Simulation summary

DFT (PBEsol) run on monoclinic Hf4Ti2C3N3 in Pm, #6 finished: volume = 11.2 Å³/atom